Within BEEF-vdW + harmonic transition-state theory on rescaled rev-vdW-DF2 geometries and vibrations, inward diffusion of N at the Ru(10-11) surface (the most weakly bound atom of an adsorbed layer of 4.5 N atoms/nm² (3 per cell), with the others left on the surface, from its most stable site on the surface to that up to 2.15 Å deep) (remark: not checked against measurements) is found to have a lg(k/s⁻¹) at 200 °C of -5.4, a lg(k/s⁻¹) at 300 °C of -2.2 and a lg(k/s⁻¹) at 400 °C of 0.1.

Within transition-state theory on r2SCAN+rVV10, the reaction Se-Se + H2S → Se-SH + H-Se of one molecule with one Se-Se bond in GeSe2 in non-crystalline form (bond length 2.35 Å at one typical site, Se under attack bonded to 1 Se and 1 Ge, leaving Se to 1 Se and 1 Ge, inclined 94° to the bond) (remark: not checked against measurements; a learned potential made the glass; may be several orders of magnitude too high; the highest of 2 saddles; leaves out any barrier to the bond's final parting; a higher saddle may lie on the way; no tunnelling or back reaction) is found to have a lg k at 25 °C (rate constant k in s⁻¹, reactant molecule already beside the bond) of -12.4 and a log10 per-bond rate (s⁻¹, equilibrated with 1 bar of gas, 25 °C) of -14.6.

inward hopping of O at the Si termination of IrSi(011) (axis convention b < a < c, the least-bound O of an adlayer with θ(O) = 5.1 nm⁻² (4 per cell), other O atoms remaining on the surface, hop from the preferred adsorption site to the preferred site 0–2.15 Å deep) was studied in BEEF-vdW + harmonic transition-state theory on rescaled rev-vdW-DF2 geometries and vibrations (remark: not checked against measurements; the layer reconstructs the surface, and other reconstructions may be lower; metastable, as a structure with a displaced host atom lies lower; a whole plane shifted sideways, so it may depend on the slab's size; rough, as the saddle is mainly a motion of other atoms; the saddle leads to a state with another adatom moved), where its lg(k/s⁻¹) at 200 °C equals -0.4, its lg(k/s⁻¹) at 300 °C equals 1.9 and its lg(k/s⁻¹) at 400 °C equals 3.6.

outward diffusion of F at the Si-terminated PtSi(011) surface (axes b < a < c, 1.3 F atoms/nm², from its most stable site up to 2.37 Å deep to that on the surface) was studied in r2SCAN+rVV10 + harmonic transition-state theory on rescaled rev-vdW-DF2 geometries and vibrations (remark: not checked against measurements; the saddle leads to a state with a displaced host atom), where its lg(k/s⁻¹) at 200 °C equals -2.0, its lg(k/s⁻¹) at 300 °C equals 0.6 and its lg(k/s⁻¹) at 400 °C equals 2.4.

Within BEEF-vdW + harmonic transition-state theory on rescaled rev-vdW-DF2 geometries and vibrations, inward hopping of Si at the Al termination of Al3Ti(110) (from the most stable adsorbed state of Si to its most stable absorbed state at depth ≤ 2.15 Å, at 1.4 atoms/nm²) (remark: not checked against measurements; metastable, as a structure with a displaced host atom lies lower; a lower minimum on the outer side makes the barrier from there higher; the saddle leads to a state with a displaced host atom) is found to have a lg(k/s⁻¹) at 200 °C of -5.1, a lg(k/s⁻¹) at 300 °C of -2.0 and a lg(k/s⁻¹) at 400 °C of 0.1.

Within transition-state theory on r2SCAN+rVV10, the reaction Zn-O + H2 → Zn-H + H-O of one molecule with one Zn-O bond in InGaZnO4 in non-crystalline form (one representative 2.06 Å bond forming angles of 84°, 115° and 138° at O, with 5 O ligands on the attacked Zn and 2 Zn and 2 In on the leaving O) (remark: not checked against measurements; a learned potential made the glass; may be several orders of magnitude too high; the search is unsure in glasses with a metal; reducing the cations instead may be far more favourable; no tunnelling or back reaction) is found to have a lg k at 25 °C (rate constant k in s⁻¹, reactant molecule already beside the bond) of -2.8 and a log10 per-bond rate (s⁻¹, equilibrated with 1 bar of gas, 25 °C) of -19.3.

Within transition-state theory on r2SCAN+rVV10, the reaction Si-CH3 + CH3OH → Si-OCH3 + CH4 of one molecule with one Si-CH3 bond in OSG network (SiCOH) of composition Si30C10O55H30 with a third as many CH3 groups as silicon atoms (a single 1.84 Å bond, picked for its low TS energy, between the attacked Si (bound to 3 O, 1 C) and the leaving C (bound to 3 H, 1 Si, angles to the bond 110°, 111°, 112°)) (remark: not checked against measurements; the glass is a bond-switching model; may be several orders of magnitude too high; no tunnelling or back reaction) is found to have a lg k at 25 °C (rate constant k in s⁻¹, reactant molecule already beside the bond) of -16.3 and a log10 per-bond rate (s⁻¹, equilibrated with 1 bar of gas, 25 °C) of -16.4.

Within rev-vdW-DF2 + harmonic transition-state theory, inward hopping of C at the Al termination of Al3Ta(110) (1.4 C/nm², most stable site at depth ≤ 2.15 Å → most stable site at 2.15–5 Å depth) (remark: not checked against measurements; a whole plane shifted sideways, so it may depend on the slab's size; a lower route may have been missed) is found to have a lg(k/s⁻¹) at 200 °C of -13.2, a lg(k/s⁻¹) at 300 °C of -8.6 and a lg(k/s⁻¹) at 400 °C of -5.4.

The reaction Zn-O + H2O → Zn-OH + H-O of one molecule with one Zn-O bond in ZnSnO3 in non-crystalline form (one representative 2.06 Å bond forming angles of 86°, 109° and 118° at O, with 4 O ligands on the attacked Zn and 3 Zn and 1 Sn on the leaving O) was studied in transition-state theory on r2SCAN+rVV10 (remark: not checked against measurements; a learned potential made the glass; other bonds change too; the search is unsure in glasses with a metal; includes the molecule's move from another atom, where it may react more easily; no tunnelling or back reaction), where its lg k at 400 °C (rate constant k in s⁻¹, reactant molecule already beside the bond) equals 11.0 and its lg k at 900 °C (rate constant k in s⁻¹, reactant molecule already beside the bond) equals 12.0.

Within RPBE + harmonic transition-state theory on rescaled rev-vdW-DF2 geometries and vibrations, inward diffusion of F at the Si-terminated tetragonal MoSi2(112) surface (the most weakly bound atom of an adsorbed layer of 4.8 F atoms/nm² (4 per cell), with the others left on the surface, from its most stable site on the surface to that up to 2.15 Å deep) (remark: not checked against measurements; the highest saddle may be that of a move along the surface; the saddle leads to a state with a displaced host atom) is found to have a lg(k/s⁻¹) at 200 °C of -39.5, a lg(k/s⁻¹) at 300 °C of -30.4 and a lg(k/s⁻¹) at 400 °C of -24.0.